First-principles data

formula, case, functional, remark, result
α-cristobalite SiO2(101) slab with single (Q3) silanols at a coverage of 4.9 nm⁻², "C atom (in a molecule with no bond to the surface; bonded to 2 C and 2 Co) of intact adsorbed dicobalt hexacarbonyl tert-butylacetylene, coverage 0.61 per nm²", HSE06 ΔSCF on r²SCAN+rVV10 geometries, not checked against measurements, core-level C 1s binding-energy shift (relative to C bonded to 2 C and 2 Co in gaseous CCTBA) -0.37 eV
monoclinic hafnium oxide, "C(O)–Nb(Hf), charge -1, on the O site with 4 Hf at 2.14 to 2.25 Å, atom: C with 1 Nb at 1.92 Å and 3 Hf at 2.20 to 2.25 Å, part of the defect", r²SCAN ΔSCF, such values missed their lab check, C 1s core-level shift with respect to the carbon interstitial in the +4 charge state -11.37 eV; C 1s initial-state CLS vs. C_i (q = +4) -9.84 eV; final-state screening term in ΔEB(C 1s) relative to C_i(q = +4) -1.53 eV
amorphous Al2O3 with 7.2 F atoms/nm², "C atom (bonded to H and 2 C) of intact adsorbed hexafluoroacetylacetone (enol), coverage 0.90 per nm²", PBEsol ΔSCF on r²SCAN+rVV10 geometries, "not checked against measurements; one small patch, and a learned potential made the glass; the surface is metastable, as it has a lower form; less sure, as electrons probably drifted into a level that the hole pulls down", C 1s XPS chemical shift with respect to gaseous hfacH (C bonded to H and 2 C) 0.04 eV